Calculated properties

AM05 gives orthorhombic ordered CuIn0.5Ga0.5Se2 (space group Aem2) (remark: doubtful: it includes the strain energy of another functional's geometry) an energy relative to the ordered I-4 structure of 30.04 meV per atom.

DFT-r2SCAN predicts that SiSn (space group P63mc) (started as P63mc (form 2)) has a calculated Eg of 0.62 eV.